Calculated properties

C₂Hf₃N [No. 71] by r2SCAN meta-GGA → partial DOS of Hf 5d states at EF per eV and Hf atom 0.23, partial DOS of C 2p states at EF per eV and C atom 0.11, partial DOS of N 2p states at EF per eV and N atom 0.087
copper gold oxide (CuAuO₂) [No. 194] by r2SCAN meta-GGA → partial DOS of Cu 3d states at EF per eV and Cu atom 0.31, partial DOS of Au 5d states at EF per eV and Au atom 0.37, partial DOS of O 2p states at EF per eV and O atom 0.17
ScZrRu2 [Fm-3m] by r2SCAN meta-GGA → partial DOS of Sc 3d states at EF per eV and Sc atom 0.24, partial DOS of Zr 4d states at EF per eV and Zr atom 0.35, partial DOS of Ru 4d states at EF per eV and Ru atom 0.26
TaCrSi4 [C2/m] by r2SCAN meta-GGA → partial DOS of Ta 5d states at EF per eV and Ta atom 0.63, partial DOS of Cr 3d states at EF per eV and Cr atom 0.79, partial DOS of Si 3p states at EF per eV and Si atom 0.088
intermetallic Sc₄Co₃In [No. 123] by r2SCAN meta-GGA → partial DOS of Sc 3d states at EF per eV and Sc atom 0.31, partial DOS of Co 3d states at EF per eV and Co atom 0.10, partial DOS of In 5s states at EF per eV and In atom 0.016, partial DOS of In 5p states at EF per eV and In atom 0.23
intermetallic CaPt₂GaSn [No. 129] by r2SCAN meta-GGA → partial DOS of Ca 3d states at EF per eV and Ca atom 0.42, partial DOS of Pt 5d states at EF per eV and Pt atom 0.46, partial DOS of Ga 4s states at EF per eV and Ga atom 0.050, partial DOS of Ga 4p states at EF per eV and Ga atom 0.57, partial DOS of Sn 5s states at EF per eV and Sn atom 0.051, partial DOS of Sn 5p states at EF per eV and Sn atom 0.53
intermetallic Mg₃Al₁₃ [No. 38] by r2SCAN meta-GGA → partial DOS of Al 3p states at EF per eV and Al atom 0.25
intermetallic CrPt₂Cu [No. 123] by r2SCAN meta-GGA → partial DOS of Cr 3d states at EF per eV and Cr atom 0.70, partial DOS of Pt 5d states at EF per eV and Pt atom 0.32, partial DOS of Cu 3d states at EF per eV and Cu atom 0.12
intermetallic BaHgIn₃ [No. 107] by r2SCAN meta-GGA → partial DOS of Ba 5d states at EF per eV and Ba atom 0.39, partial DOS of Hg 5d states at EF per eV and Hg atom 0.022, partial DOS of In 5s states at EF per eV and In atom 0.067, partial DOS of In 5p states at EF per eV and In atom 0.36
intermetallic Sr₂PdAl₃ [No. 194] by r2SCAN meta-GGA → partial DOS of Sr 4d states at EF per eV and Sr atom 0.39, partial DOS of Pd 4d states at EF per eV and Pd atom 0.18, partial DOS of Al 3p states at EF per eV and Al atom 0.40
AgAu2Zn3 [Cmmm] by r2SCAN meta-GGA → partial DOS of Ag 4d states at EF per eV and Ag atom 0.029, partial DOS of Au 5d states at EF per eV and Au atom 0.051, partial DOS of Zn 3d states at EF per eV and Zn atom 0.004
intermetallic TaVW₂ [No. 216] by r2SCAN meta-GGA → partial DOS of Ta 5d states at EF per eV and Ta atom 0.72, partial DOS of V 3d states at EF per eV and V atom 1.32, partial DOS of W 5d states at EF per eV and W atom 0.46
intermetallic La₇Rh₄Ir [No. 8] by r2SCAN meta-GGA → partial DOS of La 5d states at EF per eV and La atom 0.65, partial DOS of La 4f states at EF per eV and La atom 0.059, partial DOS of Rh 4d states at EF per eV and Rh atom 0.14, partial DOS of Ir 5d states at EF per eV and Ir atom 0.097
zirconium manganese copper silicide (ZrMnCuSi₂) [No. 119] by r2SCAN meta-GGA → partial DOS of Zr 4d states at EF per eV and Zr atom 0.51, partial DOS of Mn 3d states at EF per eV and Mn atom 0.59, partial DOS of Cu 3d states at EF per eV and Cu atom 0.064, partial DOS of Si 3p states at EF per eV and Si atom 0.073
Y8RuPd2 [C2/m] by r2SCAN meta-GGA → partial DOS of Y 4d states at EF per eV and Y atom 0.97, partial DOS of Ru 4d states at EF per eV and Ru atom 0.31, partial DOS of Pd 4d states at EF per eV and Pd atom 0.19
intermetallic Ni₄Zn₃Al [No. 123] by r2SCAN meta-GGA → partial DOS of Ni 3d states at EF per eV and Ni atom 0.46, partial DOS of Zn 3d states at EF per eV and Zn atom 0.010, partial DOS of Al 3p states at EF per eV and Al atom 0.30
GeRu₂SiSr₂ [No. 99] by r2SCAN meta-GGA → partial DOS of Sr 4d states at EF per eV and Sr atom 0.17, partial DOS of Ru 4d states at EF per eV and Ru atom 0.29, partial DOS of Ge 4s states at EF per eV and Ge atom 0.009, partial DOS of Ge 4p states at EF per eV and Ge atom 0.23, partial DOS of Si 3p states at EF per eV and Si atom 0.21
intermetallic YMg₇ [No. 187] by r2SCAN meta-GGA → partial DOS of Y 4d states at EF per eV and Y atom 1.77
intermetallic Pd₄PtZn₃ [No. 47] by r2SCAN meta-GGA → partial DOS of Pd 4d states at EF per eV and Pd atom 0.22, partial DOS of Pt 5d states at EF per eV and Pt atom 0.50, partial DOS of Zn 3d states at EF per eV and Zn atom 0.008
intermetallic Ni₁₃Al₂ [No. 2] by r2SCAN meta-GGA → partial DOS of Ni 3d states at EF per eV and Ni atom 1.03, partial DOS of Al 3p states at EF per eV and Al atom 0.20
Ba2ScAg3Bi4 [P-4m2] by r2SCAN+rVV10 → partial DOS of Ba 5d states at EF per eV and Ba atom 0.43, partial DOS of Sc 3d states at EF per eV and Sc atom 1.70, partial DOS of Ag 4d states at EF per eV and Ag atom 0.031, partial DOS of Bi 6s states at EF per eV and Bi atom 0.026, partial DOS of Bi 6p states at EF per eV and Bi atom 0.19
calcium ruthenium gallium carbide (CaRu₂GaC) [No. 63] by r2SCAN meta-GGA → partial DOS of Ca 3d states at EF per eV and Ca atom 0.26, partial DOS of Ru 4d states at EF per eV and Ru atom 1.09, partial DOS of Ga 4s states at EF per eV and Ga atom 0.042, partial DOS of Ga 4p states at EF per eV and Ga atom 0.35, partial DOS of C 2p states at EF per eV and C atom 0.16
IrGa2Sn [Cmcm] by r2SCAN meta-GGA → partial DOS of Ir 5d states at EF per eV and Ir atom 0.27, partial DOS of Ga 4s states at EF per eV and Ga atom 0.039, partial DOS of Ga 4p states at EF per eV and Ga atom 0.23, partial DOS of Sn 5s states at EF per eV and Sn atom 0.072, partial DOS of Sn 5p states at EF per eV and Sn atom 0.20
intermetallic MgAgAl₃ [No. 11] by r2SCAN meta-GGA → partial DOS of Ag 4d states at EF per eV and Ag atom 0.041, partial DOS of Al 3p states at EF per eV and Al atom 0.26